We ran harmonic transition-state theory on optB88-vdW//rev-vdW-DF2 on the reaction CHCCHCHCO* → CHCCHCHC* + O* on Ir(100) (remark: the same calculation in rev-vdW-DF2 missed its lab check on barriers) and found that its log10 of the forward rate constant in s⁻¹ at 200 °C is 5.1, its log10 of the forward rate constant in s⁻¹ at 300 °C is 6.4, its log10 of the forward rate constant in s⁻¹ at 400 °C is 7.3 and its log10(k_rev/s⁻¹) at 300 °C, per site at unit coverages is 7.8.
When loss of an H atom from surface-bound Mo((CH3)3CN)2(N(CH3)2)2, leaving Mo((CH3)3CN)2(CH3NCH2)(N(CH3)2)* and H* on Mo(110) with a 14.3 Si/nm² precoverage (surface cell area 1.75 nm²) is calculated with harmonic transition-state theory on optB88-vdW//rev-vdW-DF2 (remark: the same calculation in rev-vdW-DF2 missed its lab check on clean surfaces' barriers; an adsorbed state may be short-lived), the log10 of the forward rate constant in s⁻¹ at 200 °C is -4.5, the log10 of the forward rate constant in s⁻¹ at 300 °C is -1.4 and the log10 of the forward rate constant in s⁻¹ at 400 °C is 0.8.
When the reaction Rh(CH2CHCHCH2)(Cp)* + O* → Rh(CH2CHCHCH2)* + cyclo[CH(O)CHCHCHCH]* on Rh(111) precovered with 10.2 O per nm² (surface cell area 1.57 nm²) is calculated with harmonic transition-state theory on RPBE//rev-vdW-DF2 (remark: an adsorbate's ring lies on the surface, and has nearly left its metal; the barrier may be too high, as the path starts above the reactants' lowest state; the barrier may be too low, as DFT didn't follow the whole path; DFT didn't follow the whole path; may be too fast, as any rise to the separated fragments isn't counted), the log10 of the forward rate constant in s⁻¹ at 200 °C, per site at unit coverages is -7.1, the log10 of the forward rate constant in s⁻¹ at 300 °C, per site at unit coverages is -3.5 and the log10 of the forward rate constant in s⁻¹ at 400 °C, per site at unit coverages is -1.0.
When the reaction Al(C2H5)2(dmap)* → Al(C2H5)(dmap)* + C2H5* on Al-terminated NiAl(100) (dmap: 1-dimethylamino-2-propoxide) is calculated with harmonic transition-state theory on optB88-vdW//rev-vdW-DF2 (remark: the same calculation in rev-vdW-DF2 missed its lab check on barriers; no saddle was found on the path), the log10 of the forward rate constant in s⁻¹ at 200 °C is 13.0, the log10 of the forward rate constant in s⁻¹ at 300 °C is 13.0, the log10 of the forward rate constant in s⁻¹ at 400 °C is 13.1, the log10(k_rev/s⁻¹) at 300 °C, per site at unit coverages is 5.8 and the log10 of the reaction probability per gas-surface collision at 300 °C is 0.0.
When the reaction CH3CH(CH3)OH* → CH3C(CH3)OH* + H* on Ru(0001) precovered with 1.3 COD per nm² (1.59 nm² cell, cod: 1,5-cyclooctadiene) is calculated with harmonic transition-state theory on r2SCAN+rVV10//rev-vdW-DF2 (remark: the same calculation in rev-vdW-DF2 missed its lab check on clean surfaces' barriers; may be too fast, as any rise to the separated fragments isn't counted), the log10 of the forward rate constant in s⁻¹ at 200 °C is 5.2, the log10 of the forward rate constant in s⁻¹ at 300 °C is 6.5 and the log10 of the forward rate constant in s⁻¹ at 400 °C is 7.4.
We ran harmonic transition-state theory on optB88-vdW//rev-vdW-DF2 on the reaction MoO2Br2* + H* → MoO2Br* + HBr* on Si-terminated tetragonal MoSi2(112) precovered with 7.3 H per nm² (surface cell area 1.24 nm²) (remark: the same calculation in rev-vdW-DF2 missed its lab check on clean surfaces' barriers; the surface itself rearranges; the layer rearranges into a higher form than its reference, and a lower one may exist; may be too fast, as any rise to the separated fragments isn't counted) and found that its log10 of the forward rate constant in s⁻¹ at 200 °C, per site at unit coverages is 0.1, its log10 of the forward rate constant in s⁻¹ at 300 °C, per site at unit coverages is 2.6 and its log10 of the forward rate constant in s⁻¹ at 400 °C, per site at unit coverages is 4.4.